| Formula | Space group | Case | Theory | Remark | Result |
|---|---|---|---|---|---|
| SnMgO2 | - | sheet, +2% biaxial strain in its plane | HSE06@PBE | - | CBM depth below vacuum 2.64 eV |
| TiMoCN | R3m | - | optB88-vdW | doubtful: it includes the strain energy of another functional's geometry | formation energy per atom -1.01 eV/atom |
| LiAuSn₂ | P3̄m1 | -1.5% uniaxial strain parallel to [0001] | r2SCAN | - | a 4.392 Å; lattice parameter c 5.361 Å; mass per unit volume 8.181 g/cm^3; average distance from each atom to its closest neighbor 2.737 Å; shortest center-to-vertex distance in the Li coordination polyhedron 2.681 Å; first-shell Li bond distance (max.) 2.950 Å |
| SnBi₂Te₄ | - | 2D sheet | PBEsol | - | wavenumber of the lowest-lying optical phonon at the Brillouin zone centre (negative if imaginary) 27.58 cm⁻¹ |
| YGe2SbTe5 | P3m1 | - | rVV10 | - | reciprocal of the direction-averaged inverse hole effective mass 0.233 mₑ |
| PbSb₂Te₄ | - | 2D sheet | vdW-DF | - | CBM depth below vacuum 4.42 eV |
| NaSbCl2I2 | P3m1 | - | PBE+D3(BJ) | - | CBM effective mass 0.93 mₑ |
| Mn₃Pd | P6̄m2 | - | r2SCAN | doubtful | average DOS within approximately ±0.2 eV of the Fermi level 0.973 states/eV per atom; mean Fermi velocity ⟨v_F⟩ 3.069 10⁵ m/s; spin polarisation near the Fermi level -39.96 %; maximum atom-resolved spin moment 3.019 μB |